{"compound": "Rb4IF3", "space_group": "Pm-3m", "method": "PBEsol", "remark": "doubtful: the cell and its end members may not have kept one structure", "ΔH_mix relative to RbI (Fm-3m) and RbF (Fm-3m) [meV per atom]": 263.7}